Computed values

According to r²SCAN, a Si vacancy near the interface of Si3N4 on Si(001) (1.2 Å into the Si from interface 1) (remark: one site in one model; shallow levels aren't counted; includes a wider rearrangement of the stack; the carrier is trapped on other atoms nearby; its rebonding leaves an atom further out short of a bond) has a stable charge with the Fermi level at the VBM of Si of 0.00 e and a stable charge with the Fermi level at the CBM of Si of -1 e.

At the HSE06 level, interstitial copper close to the interface of SiO2 with the (001) face of silicon (model 2) (2.7 Å into the Si from interface 1, bonded to 1 O + 6 Si at charge +1, bonded to 1 O + 1 Si at charge -1) (remark: one site in one model; shallow levels aren't counted; includes a wider rearrangement of the stack; its depth differs with its charge) shows a stable charge with the Fermi level at the VBM of Si of 1 e and a stable charge with the Fermi level at the CBM of Si of -1 e.

According to r²SCAN, V_Si near the interface of HfO2 over SiO2 on Si(001) (7.2 Å into the Si from interface 1, the upper (001) face of Si against SiO2, at a site bonded to 4 Si) (remark: one site in one model; shallow levels aren't counted; a nearby site is lower; a lower state of another sort isn't counted; the defect moves or rebonds away from this site) has a stable charge with the Fermi level at the VBM of Si of 1 e and a stable charge with the Fermi level at the CBM of Si of -2 e.